Simulation summary

* clean Cu(100), ordered monolayer of the carboxylic acid C11H5F17O2 (R-COOH → RCOO* + ½ H2, R = 1H,1H,2H,2H-perfluorodecyl), grafting density 2.25 molecules/nm², 1 per simulation cell: optB88-vdW on rev-vdW-DF2 geometries (remark: not checked against measurements) average reaction energy per adsorbate (uncoated surface and gas as reference, negative = favourable) -2.02 eV